First-principles data

r2SCAN+rVV10 predicts that SrTiO3 perovskite with 2 Gd on Sr sites and 1 strontium vacancy per 4 f.u. (cell relaxed to zero stress, most favorable configuration found, in space group Pm) (remark: not checked against measurements) has a mean bond distance around Gd of 2.415 Å, a shortest Gd–X bond (X = any bonded atom) of 2.318 Å, an effective coordination number (ECoN) of Gd of 8, a maximum Gd displacement from the ideal position of 0.34 Å, a mean bond distance around Sr of 2.618 Å and a shortest Sr–X bond (X = any bonded atom) of 2.424 Å.
r2SCAN+rVV10 gives ilmenite-type GdScO3 (stress-free, space group R-3) (remark: not checked against measurements; the ilmenite-type cell's phonons weren't tested) a mean bond distance around Gd of 2.294 Å, an effective coordination number (ECoN) of Gd of 5.8, a mean bond distance around Sc of 2.126 Å and an effective coordination number (ECoN) of Sc of 5.9.